| Crystal | Symmetry | Case | Method | Remark | Result |
|---|---|---|---|---|---|
| hexagonal La2O3 | P-3m1 | N on O's site, in its lowest form at each charge | DD-r2SCAN | the supercell may bias an open shell's anisotropy; not checked against measurements | biaxial strain coefficient of the formation energy, (001) plane, tensile strain positive, charge state q = 0 -30 meV/%; strain coefficient of the formation energy for uniaxial stress along [100], tension positive, charge state q = 0 -6 meV/% |
| amorphous oxide with a metal composition of In:Ga:Zn = 1:3:2 | - | O atom (bonded to 2 Ga and 1 Zn; 3.31 Å from the defect) at interstitial H (charge -1; as H on metal; nearest metals Ga at 1.6 Å, Ga at 2.5 Å, Zn at 2.8 Å, Zn at 2.9 Å and Zn at 3.4 Å) | r2SCAN meta-GGA | not checked against measurements; a learned potential made the glass; usually not the lowest form at this charge; includes a lasting rearrangement of the glass; without the cell's charged background, about 0.2 eV higher per unit of positive charge; with the core hole its sign may differ | initial-state O 1s core-level shift (CLS) from the mean O binding energy in the defect-free film -0.61 eV; ΔE_B(O 1s, initial state) with respect to the same site in the defect-free cell -0.09 eV |
| gaseous SnF3Br⁻ | - | doublet, anion of: bromotrifluorotin | ωB97X-D3(BJ) | - | vibrational zero-point energy 0.152 eV; harmonic wavenumber of the lowest-frequency vibration 56 cm-1; max. harmonic vib. freq. 564 cm-1 |
| CH2CHCHCH2O* → CH2CHCHCHO* + H* on Rh(111) | - | - | harmonic transition-state theory on rev-vdW-DF2 | this method missed its lab check on barriers | lg(k_fwd/s⁻¹) at 200 °C 12.1; lg(k_fwd/s⁻¹) at 300 °C 12.3; lg(k_fwd/s⁻¹) at 400 °C 12.5; common logarithm of the rate constant of the back reaction in s⁻¹ per site, at 300 °C and unit coverages 6.0 |
| SiH2Br* → SiHBr* + H* on W(110) | - | - | r2SCAN+rVV10//rev-vdW-DF2 | the same calculation in rev-vdW-DF2 missed its lab check | forward activation barrier from the adsorbed reactant 0.03 eV |
| amorphous form of InGaZnO4 | - | In atom (neighbours O at 2.08, 2.12, 2.12, 2.16 and 2.39 Å; nearest metal Zn at 3.25 Å; 2.48 Å from the defect) at an O vacancy (charge +1; the missing O was bonded to 1 In, 1 Ga and 1 Zn; nearest metals Ga at 1.9 Å, Zn at 2.3 Å, In at 2.5 Å, Zn at 3.2 Å and In at 3.4 Å) | HSE06 on r2SCAN geometries | a learned potential made the glass; it may ionize in a larger cell; this form is never the stable one in HSE06 | site-projected s spin magnetisation (PAW sphere) 0.009 electrons; spin-up minus spin-down p occupancy of the atom's PAW sphere 0.004 electrons; d component of the site-projected spin magnetisation (PAW sphere) 0.002 electrons |
| EtCp adsorbed on Si-terminated IrSi(011) (axes b < a < c) | - | - | RPBE//rev-vdW-DF2 | the same calculation in rev-vdW-DF2 missed its lab check | formation energy ΔE_f with respect to gaseous CH4 and H2 7.88 eV |
| a-SiO2, surface OH number density = 4.1 per nm² | - | etch step (*O)2Si(OH)2 + HCl(g) → (*O)2SiCl(OH) + H2O(g) (HCl replacing OH), one Si at the site coordinated before the step to O at 1.60, 1.63, 1.64 and 1.64 Å, 1.45 nm² simulation cell | rev-vdW-DF2//r2SCAN+rVV10 | not checked against measurements; one patch of a glass that a learned potential made; one site of one small amorphous model; the surface is metastable, as it has a lower form | adsorption energy of the unreacted molecule (negative = exothermic) -0.30 eV; reaction energy from the separated reactants to the separated products 0.33 eV; energy change from the separated reactants to the products as adsorbed, desorption not included 0.33 eV; product desorption energy -0.01 eV |
| restructured clean m-HfO2(001) after adsorption of 11.4 HF molecules per nm² | - | in-plane supercell area: 1.05 nm2 | rev-vdW-DF2//r2SCAN+rVV10 | a rebuilt layer, which a real surface needn't reach | vacuum potential energy step change from the unmodified surface, relative to the deep-slab potential -1.05 eV |
| a-InZnO (In:Zn = 1:1) | - | H atom (of a hydroxyl; nearest O at 0.971 and 2.34 Å; its O has Zn at 2.08 Å (which has 4 O), Zn at 2.08 Å (4 O), Zn at 2.23 Å (4 O)) at interstitial H (charge +1; as a hydroxyl; nearest metals Zn at 2.5 Å, Zn at 2.6 Å, Zn at 2.6 Å, Zn at 2.7 Å and Zn at 2.7 Å) | HSE06 on r2SCAN geometries | such values missed their lab check, which had only other elements; a learned potential made the glass; the structure isn't a minimum in HSE06; includes a lasting rearrangement of the glass | ²H quadrupole coupling constant C_Q 0.288 MHz; η_Q 0.03 |
| Al3Lu | Pm-3m, No. 221 | lutetium self-interstitial, forcing a single Al atom off its regular site | RPBE + dilute-defect thermodynamics | not checked against measurements | effective defect formation energy in the stoichiometric compound at low temperature 3.32 eV |
| CaTiO3-based perovskite alloy with 1 Nb on the Ti sublattice and 1 N on the O sublattice per 8 formula units | - | most stable configuration found, fully relaxed cell, P1 symmetry | DD-PBE0 on r2SCAN+rVV10 geometries | not checked against measurements | calculated energy band gap 3.43 eV |
| wurtzite GaN with Ca on 8.33% of the cation sites and Zr on 8.33% of the cation sites | - | (0001) film at +2% biaxial strain, one quasi-random Ga40Ca4Zr4N48 cell | DFT-LDA | the same calculation in r2SCAN+rVV10 missed its lab check | ε_∞ perpendicular to c 6.26; optical dielectric constant along the c-axis 6.35 |
| beta-silicon nitride | - | nitrogen monovacancy neighboring antisite silicon on the nitrogen sublattice, at N sites with 3 Si neighbors (average 1.73 Å) and 3 Si neighbors (average 1.74 Å), spin moment 1 μB in the +3 charge state and 0 μB in the +2 charge state | r2SCAN meta-GGA | the pair isn't bound at some charges; one charge would lose its carrier to a band; such energies were too low in their lab check | vertical transition energy for radiative electron capture, initial charge state +3 4.73 eV; E_opt (vertical), hole photoionization to the valence band from charge +3 0.26 eV |
| bare, unpassivated (0001) surface of the α polymorph of Al2O3 | - | C atom (bonded to 2 H, C and Al; C-C 1.54 Å, C-Al 1.99 Å) of intact adsorbed AlEt3, adsorbed at a surface density of 0.73 × 10¹⁴ per cm² | HSE06 ΔSCF on r2SCAN+rVV10 geometries | its lab check passed, but had no case like this; at best metastable, as a reacted form is lower | binding energy E_b of the carbon 1s level with respect to the vacuum level of the surface without adsorbates (calibrated to one measured line) 288.67 eV |
| silicon-I | - | cobalt in an interstitial position neighboring aluminum on a lattice site, charge 0, spin 1, about C3v symmetry, nucleus: Si with 4 Si at 2.34 to 2.39 Å and 1 Co at 2.47 Å, 2.47 Å from the atom with the most spin, mean of 3 alike | HSE06 hybrid DFT | the isotropic part lacks core polarization | smallest-magnitude principal value of the ²⁹Si hyperfine tensor -4.29 MHz; middle principal silicon-29 HFC value by magnitude -5.88 MHz; largest-magnitude principal value of the ²⁹Si hyperfine tensor -6.70 MHz |
| amorphous oxide with a metal composition of In:Ga:Zn = 1:2:1 | - | Ga atom (bonded to 5 O at 1.85 to 2.09 Å) (the higher in coupling of 2 such), pristine, quenched model 2 | r2SCAN with semicore states | such values missed their lab check; a learned potential made the glass | nuclear quadrupole coupling constant C_Q of ⁷¹Ga 13.8 MHz |
| reaction Mo((CH3)3CN)2(NH2)* → Mo((CH3)3CNH)((CH3)3CN)(NH)* on Mo/N-terminated β-Mo2N(001) | - | - | rev-vdW-DF2 | the program warned about an electronic state | d(N–H) at the transition state for the bond being cleaved 1.32 Å; N-H bond length in the transition state (forming bond) 1.33 Å; abs(ν_imag) at the TS, rigid slab 1685 cm-1; Bader charge on the adsorbate in the transition state (net) -1.09 e; zero-point vibrational energy correction to the forward reaction barrier -0.17 eV |
| CHC adsorbed on Hf/N-terminated HfN(100) | - | periodic surface cell of 1.03 square nanometres | RPBE//rev-vdW-DF2 | not checked against measurements; the surface itself rearranges; the program warned about an electronic state | mean formation energy per adsorbate at 8.8 per nm², against CH4(g) and H2(g) 4.09 eV; mean formation energy per adsorbate at 9.7 per nm², against CH4(g) and H2(g) 4.27 eV; mean formation energy per adsorbate at 10.7 per nm², against CH4(g) and H2(g) 4.43 eV |
| gaseous In(AsH3)⁺ | - | singlet, cation of: (arsine)indium | ωB97X-D3(BJ) | - | In–As distance 3.002 Å |
| pentatitanium trisilicide | P63/mcm, No. 193 | titanium monovacancy | PBEsol + transition-state theory with r2SCAN vibrations | the same calculation in r2SCAN missed its lab check on diffusion in compounds | log10(D_defect,c / cm² s⁻¹) at 300 °C -15.4 |
| vanadium in place of an tungsten atom in amorphous W2N | - | averaged over the different sites | PBEsol on r2SCAN geometries | not checked against measurements; a learned potential made the glass; sites were chosen for an easy hop of the host's atom | E_b(solute–V_W), neighbouring pair, positive for attraction -0.11 eV; migration energy for exchange with a neighbouring W vacancy 1.13 eV; vacancy-mechanism activation energy referenced to W self-diffusion, ΔE_m − E_b with E_b positive for attraction -0.35 eV |
| non-crystalline Ta2O5 with 4.7 surface OH groups per square nanometer | - | reaction [C2H3O2]* + MoO2Cl2 → Cl* + [C2H3O2]MoO2Cl* at a full inhibitor layer of acetic acid (bound by AcOH + OH* → C2H3O2* + H2O; 3.9 per nm²), less one molecule per cell,, 1.27 nm² periodic slab model | rev-vdW-DF2//r2SCAN+rVV10 | not checked against measurements; one patch of a glass that a learned potential made; the slab has a lower form | transition-state energy relative to the separated reactants -0.80 eV; reaction barrier from the adsorbed state 0.66 eV |
| zinc-blende gallium antimonide | - | indium dopant on a gallium site, 1 × 10²⁰ neutral defects per cubic centimeter | PBEsol (partly with r2SCAN force constants) + T-matrix and Boltzmann transport | the same calculation in r2SCAN missed its lab check; the host's gap nearly or wholly closes in this functional | κ_ph at T = 200 K 31.3 W/m·K; κ_ph at T = 400 K 15.8 W/m·K; κ_ph at T = 600 K 10.1 W/m·K |
| dissociative attachment process e + SnHCl → Cl + SnH⁻ in the gas phase | - | - | B2GP-PLYP-D3(BJ)//ωB97X-D3(BJ) | not checked against measurements | thermochemical threshold E_th(0 K) 2.74 eV |
| the reaction BHOH* → BOH* + H* on Ru(0001) | - | - | harmonic transition-state theory on rev-vdW-DF2 | this method missed its lab check on barriers; a bond is so stretched that an adsorbate may be little more than its pieces | lg(k_fwd/s⁻¹) at 200 °C 13.0; lg(k_fwd/s⁻¹) at 300 °C 13.1; lg(k_fwd/s⁻¹) at 400 °C 13.1 |
| YF3 (010) surface | - | reaction Y* + 3 F* + PMe3(g) → Y vacancy + YF3(PMe3)(g) at a top Y atom (originally bonded to 8 F), in-plane supercell area: 1.66 nm2 | rev-vdW-DF2//r2SCAN+rVV10 | not checked against measurements | overall reaction energy per removed atom 4.43 eV |
| diamond (carbon) | - | copper on a lattice site | HSE06 hybrid DFT | - | Cu–C nearest-neighbour bond length for charge -2 1.77 Å; displacement of Cu from the lattice site in charge state -2 0.04 Å |
| cyclo[CH2CH2CH2CH2CH2CH2CHCH]* + * → cyclo[CH2CH2CH2CHCH2CH2CHCH]* + H* over Ir(211) | - | - | r2SCAN+rVV10//rev-vdW-DF2 | the same calculation in rev-vdW-DF2 missed its lab check | forward activation barrier from the adsorbed reactant 0.54 eV; E_TS relative to the gas-phase reactant -2.27 eV |
| defect complex of an oxygen vacancy and an added nitrogen atom near the a-SiO2/a-InGaZnO4 heterointerface | - | z = 6.4 Å into amorphous InGaZnO4, with z = 0 at interface 1 | HSE06 hybrid DFT | one site in one model | net spin magnetic moment in charge state 0 1 Bohr magnetons; nearest-neighbour distance of the N atom (N–Ga), q = 0 1.899 Å; Q(N) from IAO analysis, charge state 0 -0.83 e; peak single-atom spin from Hirshfeld population analysis, on N, in the 0 charge state 0.79 Bohr magnetons |
| the gas-phase reaction SiI3OCH(CH2N(CH3)2)(CH3) → SiI3OC(CH2)(CH3) + HN(CH3)2 | - | - | ωB97M-V//PBE0-D3(BJ) | not checked against measurements | ΔH_298K of reaction 80.2 kJ mol⁻¹ |
| polar Pca2₁ orthorhombic ZrO2 | - | biaxial strain +1% in the (111) film plane, domain-wall-free polarization switching through the t-phase | r2SCAN meta-GGA | the same calculation in r2SCAN+rVV10 missed its lab check; real films switch at far lower fields | intrinsic E_c from the steepest slope of the path (forward) 10.0 MV/cm; E_c,int from the path's maximum slope, backward direction 10.2 MV/cm |